Calculated properties

1. BaAg2In2 (space group P4/nmm), (100) surface, 9.5 Å film: r2SCAN (remark: doubtful: the cells may differ in a second way, such as a distortion that only some of them made, so their differences needn't come from the stated change) extent of the slab's atomic coordinates along the surface normal 7.979 Å
2. Y-Ag-Al compound YAgAl (space group No. 187), (11-20) face, 9.1 Å thick film: r2SCAN (remark: doubtful: the cells may differ in a second way, such as a distortion that only some of them made, so their differences needn't come from the stated change) extent of the slab's atomic coordinates along the surface normal 7.165 Å
3. H2PbAlO2F3 (space group P-1), (010) surface, 11.6 Å film: HSE06 extent of the slab's atomic coordinates along the surface normal 10.22 Å, minimum nearest-neighbour distance 0.970 Å